At the r2SCAN meta-GGA level, Fe2IrPd [R-3m, No. 166] shows a shear elastic modulus of 96 GPa and a Young modulus of 250 GPa. At the r2SCAN meta-GGA level, Ta2Ge [I4/mmm, No. 139] shows a ρ of 14.16 g/cc, a cohesive energy (E_coh) of 6.78 eV atom⁻¹ and a density of states at the Fermi level of 0.392 per eV per atom. At the r2SCAN meta-GGA level, Ti4MnInGa2 [P4/mmm, No. 123] shows a max. atomic moment of 3.61 μ_B, a Js of 0.05 T, a magnitude of the spin polarisation P at the Fermi energy of 45 % and an E(lowest non-FM order) − E(FM) of 20 meV per magnetic atom. According to r2SCAN meta-GGA, NiAl2ZrN4 [P3m1] has a ρ of 4.84 g/cc, a decomposition energy ΔEd (compound minus competing phases) of 135 meV/atom and a cohesive energy (E_coh) of 5.79 eV atom⁻¹.